Formula & Symmetry & Theory & Result \\
\hline
monoclinic ErTaO$_4$ & No. 15 & r2SCAN & mean on-site force constant Φ$_{ii}$ of Er 226 N/m; mean on-site force constant Φ$_{ii}$ of Ta 623 N/m; mean on-site force constant Φ$_{ii}$ of O 240 N/m \\
Cs2UO2Se2 & C2/m & r²SCAN+rVV10 & mean on-site force constant Φ$_{ii}$ of Cs 34 N/m; mean on-site force constant Φ$_{ii}$ of U 589 N/m; mean on-site force constant Φ$_{ii}$ of O 212 N/m; mean on-site force constant Φ$_{ii}$ of Se 77 N/m \\